| Compound | Space group | System | Functional | Remark | Result |
|---|---|---|---|---|---|
| clean (110) facet of Mo | - | reaction MoOCl4 → MoOCl3* + Cl* at a full inhibitor layer of pyridine (bound by pyridine → C5H4N* + ½ H2; 4.6 per nm²), less one molecule per cell,, 1.54 nm² surface unit cell, gas-phase pressure of 10 Pa | transition-state theory on rev-vdW-DF2//r2SCAN+rVV10 | not checked against measurements; from a constrained structure, not a true saddle; the inhibitors move aside, over an unknown barrier; with estimated vibrations | log10(k_rev/s⁻¹) at 400 °C 12.3; log10 of the reaction probability at 400 °C 0.0 |
| WSi₂ | I4/mmm | Ti on the W site, chemical-potential range limited by precipitation of the pure elements or by vacancies forming spontaneously, without other compounds as competing phases | optB86b-vdW on r2SCAN geometries | not checked against measurements; may not be converged with the cell's size | defect formation energy of dissolved Ti, W-rich chemical potentials, bulk Ti reference -0.46 eV; defect formation energy of dissolved Ti, Si-rich chemical potentials, bulk Ti reference -1.39 eV |
| (101) surface of α-cristobalite SiO₂ with a single-silanol density of 4.9 nm⁻² | - | surface O atom (bonded to Si, and to Mo of the adsorbate; 0.3 Å below the adsorbate-free surface's top heavy atom) beside the adsorbed product of the step O-MoCl4* + MeOH → O-MoCl3(OMe)* + HCl (earlier: MoCl5 binds at O-H and loses Cl as HCl), adsorbed at a surface density of 0.61 × 10¹⁴ per cm² | HSE06 ΔSCF on r2SCAN+rVV10 geometries | its lab check passed, but had no case like this; the product may have lower forms | O 1s binding energy (referenced to the vacuum level of the adsorbate-free surface, calibrated to one measured line) 537.38 eV; O 1s core-level shift with respect to the substrate line -0.57 eV |
| SiH2(NHtBu)2 adsorbed on bare Ir(111) | - | intact molecule, surface coverage 0.63 nm^-2 | r2SCAN+rVV10 | at best metastable, as a reacted form is lower in r2SCAN+rVV10 | shortest bond from adsorbate H to surface Ir 2.17 Å; largest adsorption-induced change in C-H bond length 0.024 Å |
| aqueous species CrF₄(H₂O)²⁻ | - | square pyramidal, quintet | ωB97M-V/SMD//B3LYP-D4 with 12 explicit outer waters | - | total IAO charge on the outer water molecules -0.55 e |
| polar orthorhombic (Pca21) ZrO2 with Ce on 6.25% of the cation sites | - | (001) film at +1% biaxial strain, one quasi-random Zr30Ce2O64 cell | DFT (LDA) | not checked against measurements | a 5.281 Å; unit-cell parameter b 5.094 Å; c-axis length 5.023 Å |
| Au_ads on the S surface of free-standing monolayer 2H-MoSSe (Janus) | - | - | hybrid DFT (HSE06) | such values missed their lab check | (+1/0) donor level above the valence band 0.86 eV; (+1/0) donor level below the conduction band 1.25 eV; (+1/0) charge transition level relative to the vacuum level -5.21 eV; (0/-1) acceptor level above the valence band 2.24 eV; (0/-1) acceptor level below the conduction band -0.14 eV; (0/-1) charge transition level relative to the vacuum level -3.83 eV |
| B substituting for Si at the coincidence interface of Si-terminated NiSi2(111) with Ti-terminated TiN(111) | - | one solute atom per 0.88 nm², matched at 7:12 surface cells, rotated by 10.9°, TiN strained by -2.8% and -2.8% | DFT (r2SCAN) | not checked against measurements; an idealized interface, with no sites tried inside the TiN; the conductor would break within itself first | substitutional-solute segregation energy to the NiSi₂ fracture surface from bulk NiSi₂ (negative for favorable segregation) -0.26 eV |